crystal  method  remark  result
Ru–CH$_{3}$C(CH)C(CH$_{2}$)CH$_{3}$ bond cleavage in adsorbed Ru(CH$_{3}$C(CH)C(CH$_{2}$)CH$_{3}$) on Ru(10$\bar{1}$5), with both fragments staying adsorbed  harmonic transition-state theory on r2SCAN+rVV10//rev-vdW-DF2  the same calculation in rev-vdW-DF2 missed its lab check on barriers; no saddle was found on the path  log10(k$_{1}$/s⁻¹), forward step, T = 200 °C 5.3; log10(k$_{1}$/s⁻¹), forward step, T = 300 °C 6.9; log10(k$_{1}$/s⁻¹), forward step, T = 400 °C 8.0; 300 °C reverse rate constant per site at unit coverages, log10(k/s⁻¹) 6.6
the reaction Mo(CH2CHCH2)Cp(CO)2* + O* → MoCp(CO)2* + CH2CH(CH2)O* on Mo(321)  harmonic transition-state theory on r2SCAN+rVV10//rev-vdW-DF2  the same calculation in rev-vdW-DF2 missed its lab check on barriers; the barrier may be far too high, as the path may not begin at the reactant's lowest pose; only an estimate, as no saddle converged  log₁₀(k$_{1}$/s⁻¹), forward step, per site with θ = 1 for each adsorbed reactant, T = 200 °C -23.7; log₁₀(k$_{1}$/s⁻¹), forward step, per site with θ = 1 for each adsorbed reactant, T = 300 °C -17.2; log₁₀(k$_{1}$/s⁻¹), forward step, per site with θ = 1 for each adsorbed reactant, T = 400 °C -12.6; 300 °C reverse rate constant per site at unit coverages, log10(k/s⁻¹) -12.6